{"formula": "Si(100)-(2×1), with one H on each dimer atom", "case": "etch step (*Si)2(*SiH)SiH + NF2(g) → (*Si)2(*SiH)Si• + NHF2(g) (NF2• taking H), 1.18 nm² cell", "xc": "transition-state theory on HSE06-D3(BJ)//r2SCAN+rVV10", "remark": "this method missed its lab check on barriers; semilocal DFT tends to lower or remove radicals' barriers", "common logarithm of the rate in s⁻¹ per empty site for crossing the barrier from the gas at 1 Torr and 25 °C": -4.4, "common logarithm of the rate in s⁻¹ per empty site for crossing the barrier from the gas at 1 Torr and 250 °C": -1.4, "common logarithm of the rate in s⁻¹ per empty site for crossing the barrier from the gas at 1 Torr and 600 °C": 0.4, "log10(k/s⁻¹) for barrier crossing from the adsorbed state at 25 °C": 4.3}
{"formula": "β-Si3N4(0001) with 6.0 NH2 and 6.0 NH per nm²", "case": "reaction N-H* + WF6 → N-WF5* + HF (first ligand exchange), 1.50 nm² cell", "xc": "transition-state theory on HSE06-D3(BJ)//r2SCAN+rVV10", "remark": "r2SCAN+rVV10 missed its lab check on barriers; other bonds change too", "lg(r/s⁻¹) per free surface site, gas → TS, 1 Torr, 200 °C": 0.9, "lg(r/s⁻¹) per free surface site, gas → TS, 1 Torr, 300 °C": 0.9, "lg(r/s⁻¹) per free surface site, gas → TS, 1 Torr, 400 °C": 0.8, "log10(k/s⁻¹) from the adsorbed state at 100 °C": 0.2, "log10(k/s⁻¹) from the adsorbed state at 200 °C": 2.9, "log10(k/s⁻¹) from the adsorbed state at 300 °C": 4.7}
{"formula": "α-cristobalite SiO2(101) with 4.9 single silanols per nm²", "case": "etch step (*O)SiF3 + H2O(g) → *OH + SiF3(OH)(g) (H2O breaking the last Si-O back bond), 1.63 nm² cell", "xc": "transition-state theory on HSE06-D3(BJ)//r2SCAN+rVV10 with a ωB97M-V cluster correction", "remark": "r2SCAN+rVV10 missed its lab check on barriers", "common logarithm of the rate in s⁻¹ per empty site for crossing the barrier from the gas at 1 Torr and 25 °C": -12.1, "common logarithm of the rate in s⁻¹ per empty site for crossing the barrier from the gas at 1 Torr and 250 °C": -6.4, "common logarithm of the rate in s⁻¹ per empty site for crossing the barrier from the gas at 1 Torr and 600 °C": -3.3, "log10(k/s⁻¹) for barrier crossing from the adsorbed state at 25 °C": -9.2, "log10(k/s⁻¹) for barrier crossing from the adsorbed state at 250 °C": -0.2, "log10(k/s⁻¹) for barrier crossing from the adsorbed state at 600 °C": 4.5}
{"formula": "otherwise H-terminated Si(001)-(2×1) with rebonded SB steps", "case": "reaction SiH2Cl2(g) → SiH2Cl* + Cl* (dissociative adsorption; SiH2Cl goes to the Ge atom and Cl to the Si atom) at two neighbouring rebonded atoms at a step's foot (bare Si and bare Ge), surface cell area 4.73 nm²", "xc": "transition-state theory on RPBE//r2SCAN+rVV10", "remark": "r2SCAN+rVV10 missed its lab check on barriers; a barrierless path may exist", "lg(r/s⁻¹) per free surface site, gas → TS, 1 Torr, 400 °C": -0.4, "lg(r/s⁻¹) per free surface site, gas → TS, 1 Torr, 600 °C": 0.1, "lg(r/s⁻¹) per free surface site, gas → TS, 1 Torr, 800 °C": 0.4, "lg(r/s⁻¹) per free surface site, gas → TS, 1 Torr, 1000 °C": 0.7}
{"formula": "H-covered Ge(001)-2×1", "case": "reaction SiH2Cl2(g) + H* → SiHCl2* + H2(g) (exchange with a surface group; the two bonds swap partners) at a surface Ge atom, 2.56 nm² cell", "xc": "transition-state theory on ωB97M-V//r2SCAN+rVV10 with a CCSD(T) cluster correction", "remark": "not checked against measurements; a lower path may exist", "lg(r/s⁻¹) per free surface site, gas → TS, 1 Torr, 300 °C": -17.6, "lg(r/s⁻¹) per free surface site, gas → TS, 1 Torr, 400 °C": -14.7, "lg(r/s⁻¹) per free surface site, gas → TS, 1 Torr, 500 °C": -12.5, "log10(k/s⁻¹) from the adsorbed state at 300 °C": -9.3, "log10(k/s⁻¹) from the adsorbed state at 400 °C": -6.1, "log10(k/s⁻¹) from the adsorbed state at 500 °C": -3.7}
{"formula": "H-covered 4H-SiC(000-1) with bilayer steps, apart from the reacting sites", "case": "reaction N2(g) → N2* (addition to dangling bonds; one N atom bonds to each site) at an atom of a step's edge and a top atom bonded to it (bare Si and bare C), surface cell area 2.62 nm²", "xc": "transition-state theory on HSE06-D3(BJ)//r2SCAN+rVV10", "remark": "r2SCAN+rVV10 missed its lab check on barriers", "lg(r/s⁻¹) per free surface site, gas → TS, 1 Torr, 1100 °C": -2.2, "lg(r/s⁻¹) per free surface site, gas → TS, 1 Torr, 1350 °C": -1.5, "lg(r/s⁻¹) per free surface site, gas → TS, 1 Torr, 1600 °C": -1.0}
{"formula": "chlorinated (-111) surface of monoclinic HfO2, with 2.3 terminal and 6.9 bridging Cl per nm²", "case": "etch step *HfCl3 + HF(g) → *HfCl3-F + H (on 1 O) (HF splitting its H-F bond), surface unit cell of 1.31 nm²", "xc": "transition-state theory on HSE06-D3(BJ)//r2SCAN+rVV10", "remark": "not checked against measurements; includes the strain of a crowded layer", "log10 of the pseudo-first-order rate constant in s⁻¹ per free site, from the gas at 1 Torr and 25 °C": -11.1, "log10 of the pseudo-first-order rate constant in s⁻¹ per free site, from the gas at 1 Torr and 250 °C": -5.4, "log10 of the pseudo-first-order rate constant in s⁻¹ per free site, from the gas at 1 Torr and 600 °C": -2.3, "log10(k/s⁻¹) from the adsorbed state at 25 °C": -6.4, "log10(k/s⁻¹) from the adsorbed state at 250 °C": 1.3, "log10(k/s⁻¹) from the adsorbed state at 600 °C": 5.4}